ωB97M-V/C-PCM//B3LYP-D4 run on Zr–O bond cleavage in Zr(OH)F2-OZr(OH)3 (a cluster model of ZrO2) by F⁻ in aqueous solution, with 3 extra explicit water molecules and 1 M etchant, route where the new group first attaches to the metal (remark: this method missed its lab check; includes the metal's uptake of water; the metal may hold too few waters; forms with a further bridge, which can be much lower, were left out) finished: Gibbs free energy of the reactant complex relative to the separated reactants at 25 °C = -120.3 kJ mol⁻¹, Gibbs free energy difference ΔG at 25 °C of transition state 1 (Zr-F formation accompanied by H transfer) with respect to the sum of the isolated reactants = -114.0 kJ mol⁻¹, ΔG of the first intermediate (bond unbroken, new non-aqua ligand on the metal) vs. separated reactants at 25 °C = -190.9 kJ mol⁻¹, ΔG‡(TS2, H transfer) measured from the separated reactants at 25 °C = -149.2 kJ mol⁻¹, G(INT2) − G(separated reactants) at 25 °C (bond intact, new non-aqua ligand on the metal) = -209.5 kJ mol⁻¹, ΔG‡ for Zr-O bond cleavage via TS3 measured from the separated reactants at 25 °C = -129.9 kJ mol⁻¹
optB88-vdW//rev-vdW-DF2 run on reaction Ir(MeCp)(cod)* → Ir(cod)* + (MeCp)* on Ir(211) precovered with 1.1 (MeCp) per nm², 1.82 nm² cell, cod: 1,5-cyclooctadiene (remark: the same calculation in rev-vdW-DF2 missed its lab check on clean surfaces' barriers) finished: transition-state energy referenced to the vapor-phase reactant = -3.40 eV